Crystal & Symmetry & Case & Method & Computed band gap [eV] \\
\hline
Sn₃Se₂ & I4/mmm & - & rVV10 & 0.00 \\
cubic perovskite BaNbO₃ & - & at 5 GPa & PBEsol & 0.00 \\